Calculated properties

Compound  Symmetry  Method  Result
BaTiTeO6  P-31c  DFT (r2SCAN)  average QTAIM charge of Ba 1.72 e; average QTAIM charge of Ti 2.35 e; average QTAIM charge of Te 3.42 e; average QTAIM charge of O -1.25 e
ZrTaMo2  Imm2  DFT (r2SCAN)  average QTAIM charge of Zr 1.14 e; average QTAIM charge of Ta 0.23 e; average QTAIM charge of Mo -0.68 e
hexagonal Ca3PtAl3Sn2  P-62m  DFT (r2SCAN)  average QTAIM charge of Ca 1.34 e; average QTAIM charge of Pt -3.31 e; average QTAIM charge of Al 0.98 e; average QTAIM charge of Sn -1.82 e
NaSrMnH6  F-43m  DFT (r2SCAN)  average QTAIM charge of Na 0.86 e; average QTAIM charge of Sr 1.53 e; average QTAIM charge of Mn 0.88 e; average QTAIM charge of H -0.55 e
monoclinic Na2IrH2F8  C2/m  DFT (r2SCAN)  average QTAIM charge of Na 0.92 e; average QTAIM charge of Ir 2.17 e; average QTAIM charge of H 0.76 e; average QTAIM charge of F -0.69 e
monoclinic SnHPO4 (stannous hydrogen phosphate)  P21/c  r2SCAN+rVV10  average QTAIM charge of Sn 1.55 e; average QTAIM charge of H 0.67 e; average QTAIM charge of P 3.87 e; average QTAIM charge of O -1.52 e
SrPuGe  P4/nmm  DFT (r2SCAN)  average QTAIM charge of Sr 1.29 e; average QTAIM charge of Pu 0.60 e; average QTAIM charge of Ge -1.89 e
tetragonal Nb2Co2Pd  P4/mbm  DFT (r2SCAN)  average QTAIM charge of Nb 1.19 e; average QTAIM charge of Co -0.82 e; average QTAIM charge of Pd -0.73 e
triclinic C18H18ClN3O4  P1  r2SCAN+rVV10  average QTAIM charge of C 0.31 e; average QTAIM charge of H 0.14 e; average QTAIM charge of O -1.22 e; average QTAIM charge of N -0.99 e; average QTAIM charge of Cl -0.23 e
Tm2Pd2Pb  P4/mbm  DFT (r2SCAN)  average QTAIM charge of Tm 1.61 e; average QTAIM charge of Pd -1.30 e; average QTAIM charge of Pb -0.63 e
tetragonal FeCo3Ir4  I4/mmm  DFT (r2SCAN)  average QTAIM charge of Fe 0.78 e; average QTAIM charge of Co 0.46 e; average QTAIM charge of Ir -0.54 e
triclinic CsIn2ZrCl8  P-1  r2SCAN+rVV10  average QTAIM charge of Cs 0.89 e; average QTAIM charge of In 1.03 e; average QTAIM charge of Zr 2.42 e; average QTAIM charge of Cl -0.67 e
cubic MgNbIrZn  F-43m  DFT (r2SCAN)  average QTAIM charge of Mg 1.61 e; average QTAIM charge of Nb 1.09 e; average QTAIM charge of Ir -2.35 e; average QTAIM charge of Zn -0.35 e
tetragonal Zr4Bi2Sb  I-42d  DFT (r2SCAN)  average QTAIM charge of Zr 1.11 e; average QTAIM charge of Bi -1.43 e; average QTAIM charge of Sb -1.59 e
N3H  Cc  r2SCAN+rVV10  average QTAIM charge of N -0.17 e; average QTAIM charge of H 0.51 e
monoclinic PdRh2Te4  C2/m  DFT (r2SCAN)  average QTAIM charge of Pd -0.09 e; average QTAIM charge of Rh -0.18 e; average QTAIM charge of Te 0.11 e